Calculated properties

When neutral Cu in an interstitial position (Cu_i) in AlGaAsSb in P-4m2, No. 115 (32-atom supercell) is calculated with HSE06 hybrid DFT, the calculated largest energy gap near the Fermi level is 0.607 eV and the calculated E_LUMO − E_HOMO is 0.000 eV.

When a N-for-P substitution (N_P) in langasite-type Mn3Pb3P2TeO14 (1/4 substitution) is calculated with r2SCAN meta-GGA (remark: not the ground state), the calculated largest energy gap near the Fermi level is 2.234 eV and the calculated E_LUMO − E_HOMO is 2.234 eV.

When undoped ZnYCsSe3 (orthorhombic, Cmcm) is measured, the band gap is 2.41 eV (single crystal, (010) face). We ran HSE06 hybrid DFT on a Sb-for-Se substitution (Sb_Se) (4-fold site) in ZnYCsSe3 in Cmcm, No. 63 (1/18 substitution) and found that its calculated largest energy gap near the Fermi level is 2.487 eV and its calculated E_LUMO − E_HOMO is 0.000 eV.

We ran HISS on a Sn-for-Mn substitution (Sn_Mn) in MnCaF5 in C2/c, No. 15 (1/4 substitution) (remark: not the ground state; doubtful) and found that its calculated largest energy gap near the Fermi level is 2.947 eV.

As measured, undoped Mg2SiO4 (forsterite, Pnma) has a band gap of 8.8 eV. When an In-for-Si substitution (In_Si) in modified spinel Mg2SiO4 (1/4 substitution) is calculated with TASK, the calculated largest energy gap near the Fermi level is 5.001 eV and the calculated E_LUMO − E_HOMO is 0.366 eV.

We ran HSE06 hybrid DFT on CsMg3CdAs3 in Pmm2 and found that its calculated largest energy gap near the Fermi level is 1.706 eV and its calculated E_LUMO − E_HOMO is 1.706 eV.

We ran HSE06 hybrid DFT on a neutral O vacancy (next to 1 As and 1 Mn) in H2MnAsO5 in C2/c (36-atom cell) (remark: not the ground state) and found that its calculated largest energy gap near the Fermi level is 2.137 eV, its calculated E_LUMO − E_HOMO is 2.137 eV, its total magnetic moment per cell is 16 Bohr magnetons and its maximum local spin moment is 3.489 Bohr magnetons.

When undoped Gd2Ti2O7 (cubic pyrochlore, Fd-3m) is measured, the band gap is 3.5 eV. When P substituting for O (next to 4 Gd) in Gd2Ti2O7 in Fd-3m (1 in 28) is calculated with HSE06 hybrid DFT (remark: doubtful), the calculated largest energy gap near the Fermi level is 1.571 eV.

When a neutral Te-site vacancy (V_Te) (site 2 of 5) in Hg6SeTe5 in Pm, No. 6 (24-atom supercell) is calculated with r2SCAN meta-GGA, the calculated largest energy gap near the Fermi level is 0.237 eV and the calculated E_LUMO − E_HOMO is 0.237 eV.

When MgZnHfO4 in Imma is calculated with HSE06 hybrid DFT, the calculated largest energy gap near the Fermi level is 5.087 eV and the calculated E_LUMO − E_HOMO is 5.087 eV.

We ran vdW-DF2 on a neutral Al-site vacancy (V_Al) (site 3 of 3) in Al5GaPAs5 in R3, No. 146 (24-atom supercell) and found that its calculated largest energy gap near the Fermi level is 0.779 eV and its calculated E_LUMO − E_HOMO is 0.000 eV.

When P substituting for S (next to 1 Mo and 2 Ti) in TiMo2S3Se3 in Cm (1 in 9) is calculated with r2SCAN+D3(BJ), the calculated largest energy gap near the Fermi level is 0.305 eV.

We ran PBEsol+D3(BJ) on a neutral As-site vacancy (V_As) (3-fold site) in Al2MgBa2As4 in C2/m, No. 12 (36-atom supercell) and found that its calculated largest energy gap near the Fermi level is 0.241 eV and its calculated E_LUMO − E_HOMO is 0.000 eV.

When Sb substituting for Te in Na5CuO2Te in P4/mmm (1 in 4) is calculated with HSE06 hybrid DFT, the calculated largest energy gap near the Fermi level is 1.572 eV, the calculated E_LUMO − E_HOMO is 0.000 eV, the total magnetic moment per cell is 1 Bohr magnetons and the maximum local spin moment is 0.516 Bohr magnetons.

We ran CAM-B3LYP on neutral H in an interstitial position (H_i) in WLa2O6 in P21/c, No. 14 (36-atom supercell) (remark: doubtful) and found that its calculated largest energy gap near the Fermi level is 4.547 eV.

When a neutral As-site vacancy (V_As) (site 1 of 5) in Al6GaP2As5 in R3m, No. 160 (42-atom supercell) is calculated with r2SCANh (remark: doubtful), the calculated largest energy gap near the Fermi level is 0.668 eV, the total magnetic moment per cell is 0.500 Bohr magnetons and the maximum local spin moment is 0.060 Bohr magnetons.

When a neutral S-site vacancy (V_S) (next to 4 Zn) in Zn2CdS2Se in P63mc, No. 186 (48-atom supercell) is calculated with HSE06 hybrid DFT, the calculated largest energy gap near the Fermi level is 1.974 eV and the calculated E_LUMO − E_HOMO is 1.974 eV.

When a Zn-for-In substitution (Zn_In) in InSiTe3 in P-31m, No. 162 (1/6 substitution) is calculated with mBJ, the calculated largest energy gap near the Fermi level is 0.811 eV and the calculated E_LUMO − E_HOMO is 0.000 eV.

When a Ba-for-K substitution (Ba_K) in ZnKRbGe in Amm2, No. 38 (1/8 substitution) is calculated with r2SCAN meta-GGA, the calculated largest energy gap near the Fermi level is 0.505 eV and the calculated E_LUMO − E_HOMO is 0.000 eV.

When an Al-for-Ga substitution (Al_Ga) in GaInBa2O5 in Ima2, No. 46 (1/4 substitution) is calculated with DSH, the calculated largest energy gap near the Fermi level is 4.314 eV and the calculated E_LUMO − E_HOMO is 4.314 eV.

When SnGe2Si9 in Cm, No. 8 is calculated with HSE06 hybrid DFT, the calculated largest energy gap near the Fermi level is 0.869 eV and the calculated E_LUMO − E_HOMO is 0.869 eV.

We ran HISS on an atomically thin sheet of V2Pd3S8 and found that its calculated largest energy gap near the Fermi level is 3.128 eV and its calculated E_LUMO − E_HOMO is 3.128 eV.

When Sn substituting for Sb (site 1 of 4) in Al8PAs3Sb4 in R3m (8.33% Sn) is calculated with HSE06 hybrid DFT (remark: doubtful), the calculated largest energy gap near the Fermi level is 0.741 eV, the total magnetic moment per cell is 0.000 Bohr magnetons and the maximum local spin moment is 0.000 Bohr magnetons.

When a neutral Ba vacancy in Ba2PI in R-3m (28-atom cell) is calculated with HSE06 hybrid DFT, the calculated largest energy gap near the Fermi level is 1.187 eV, the calculated E_LUMO − E_HOMO is 0.614 eV, the total magnetic moment per cell is 2 Bohr magnetons and the maximum local spin moment is 0.238 Bohr magnetons.

We ran HSE06 hybrid DFT on In3Ga2Al3As8 in Cm and found that its calculated largest energy gap near the Fermi level is 0.999 eV and its calculated E_LUMO − E_HOMO is 0.999 eV.

When Al substituting for In (site 3 of 8) in In8P3As5 in P3m1 (1 in 24) is calculated with HSEsol, the calculated largest energy gap near the Fermi level is 0.689 eV and the calculated E_LUMO − E_HOMO is 0.689 eV.

We ran WC on a Bi-for-Mg substitution (Bi_Mg) in Y2MgTe4 in I41/amd, No. 141 (1/4 substitution) and found that its calculated largest energy gap near the Fermi level is 0.658 eV and its calculated E_LUMO − E_HOMO is 0.000 eV.

We ran revM11 on a neutral Si-site vacancy (V_Si) in ZnSiO3 in Pnma, No. 62 (40-atom supercell) (remark: doubtful: the moment doesn't fit the electron count, so bands are partly filled on this k-mesh) and found that its calculated largest energy gap near the Fermi level is 6.254 eV, its calculated E_LUMO − E_HOMO is 0.000 eV, its total magnetic moment per cell is 3.5 Bohr magnetons and its maximum local spin moment is 0.479 Bohr magnetons.

When undoped GeS2 (amorphous) is measured, the optical gap is 3.07 eV. We ran DD-PBE0 on a Mn-for-Ge substitution (Mn_Ge) (site 1 of 2) in GeS2 in Fdd2, No. 43 (1/12 substitution) and found that its calculated largest energy gap near the Fermi level is 1.919 eV, its calculated E_LUMO − E_HOMO is 1.919 eV, its total magnetic moment per cell is 3 Bohr magnetons and its maximum local spin moment is 3.331 Bohr magnetons.

When a Bi-for-Sb substitution (Bi_Sb) in AlCdSbSe in R3m, No. 160 (1/16 substitution) is calculated with HSE06 hybrid DFT, the calculated largest energy gap near the Fermi level is 1.196 eV and the calculated E_LUMO − E_HOMO is 1.196 eV.

We ran HSE06 hybrid DFT on Ag3RbSe2 in P-3m1, No. 164 and found that its calculated largest energy gap near the Fermi level is 2.538 eV and its calculated E_LUMO − E_HOMO is 2.538 eV.

When neutral interstitial Se (Se_i) in Zr2Hf3S9Se in P3m1, No. 156 (45-atom supercell) is calculated with HSE06+D3(BJ), the calculated largest energy gap near the Fermi level is 0.944 eV and the calculated E_LUMO − E_HOMO is 0.944 eV.